Computed values

[r²SCAN+rVV10 shifted to the HSE06 gap] TlFr2SbI6 [Fm-3m, no. 225]: zero-frequency electronic refractive index = 2.66, electronic contribution to the dielectric constant = 7.07, n at 589 nm = 3.15, direct absorption edge (α = 1 μm⁻¹) = 1.02 eV, computed optical absorption onset relative to Eg = 0.04 eV, direct absorption edge (α = 10 μm⁻¹) = 1.83 eV
[r²SCAN+U+rVV10 shifted to the HSE06 gap] Cs4Mn3Cl10 [I4/mmm]: zero-frequency electronic refractive index = 1.75, electronic contribution to the dielectric constant = 3.06, n at 589 nm = 1.78, static electronic birefringence = 0.001, birefringence at 589 nm = 0.001, Abbe's number = 41